LiCd2Cl5 in P3m1 by DFT-r2SCAN -> clamped-ion dielectric permittivity ε(∞) 3.07